DFT results

formula  space group  system  functional  HSE06 conduction-band effective mass in the light-mass direction [m_e]  effective mass m* of electrons along the axis of largest mass from the HSE06 hybrid functional [m_e]  assured m*$_{DOS}$,e (HSE06) [m_e]  HSE06 conduction-band complexity factor  assured n-type complexity factor calculated with the HSE06 hybrid functional  minimum same-k energy spacing from the lowest conduction band to the next near the conduction band minimum in HSE06 [eV]
trigonal ZrSeS  P3m1  carriers: electrons  hybrid DFT (HSE06)  0.50  2.12  2.06  5.4  5.4  2.27